Task: estimate the HSE result for β1-AlCu3 (+1.5% uniaxial strain along [111]).
Answer: density of states within about 0.2 eV of the Fermi level 0.222 states/eV per atom, mean Fermi velocity 14.26 10⁵ m/s, energy relative to the unstrained cell 1.519 meV/atom and uniaxial stress, positive in tension 3.016 GPa

Q: What does r²SCAN give for Ta3AlC2 (space group P63/mmc) (+0.5% uniaxial strain along [0001])?
A: The density of states within about 0.4 eV of the Fermi level is 0.167 states/eV per atom, the energy relative to the unstrained cell is 0.339 meV/atom and the uniaxial stress, positive in tension is 1.707 GPa.

Q: What does HSEsol give for ordered SnMnS1.5Te0.5 (space group Pm)?
A: The calculated band gap is 1.28 eV.

Task: estimate the HSE result for Pt5Al (space group P-62m).
Answer: elastic constant C33 310.0 GPa, elastic constant C44 47.32 GPa, Poisson's ratio (Hill average) 0.417, longitudinal speed of sound in a polycrystal 4.081 km/s, transverse speed of sound in a polycrystal 1.542 km/s and elastic Debye temperature 211.6 K